| crystal | symmetry | system | functional | remark | result |
|---|---|---|---|---|---|
| TaVMoRu | P4mm | +1.5% equibiaxial strain in (100) | HSE06 | - | theoretical E_gap 0.00 eV |
| BaSb2Te4 | R-3m | - | SCAN | - | effective mass of electrons 0.14 m_0 |
| ZnPSe | Pmn2_1 | - | r2SCAN | - | electronic DOS in a window of about ±0.2 eV centered on the Fermi energy 0.355 states/eV per atom; orientationally averaged unscreened plasma frequency 4.713 eV; direction-averaged ρλ 15.89 10⁻¹⁶ Ω m² |
| NaGaPbO4 | I-4 | - | LDA | doubtful: it relaxed to a cell whose proportions differ from the given one's by over 8% | isotropic shear modulus μ (Hill approximation) 8.86 GPa; aggregate Young's modulus Y (VRH) 24.58 GPa; C11 89.06 GPa; C12 34.47 GPa; C13 27.54 GPa; C33 30.03 GPa |
| SrPbZnO2ICl | Cm | - | HSE06 | - | lowest Γ-point phonon frequency excluding acoustic modes (imaginary reported as negative) 49.95 1/cm |
| ScGaAlN3 | Imm2 | - | PBEsol | without LO-TO splitting | highest phonon wavenumber at q = 0 (without LO–TO splitting) 633 1/cm |
| Cd2Zn2S3Se | Pmm2 | - | WC | - | harmonic average of the effective mass of holes over crystal directions 0.277 m_0 |
| NiAs-type ScTe | P63/mmc | - | LDA | without LO-TO splitting | highest phonon wavenumber at q = 0 (without LO–TO splitting) 239 1/cm |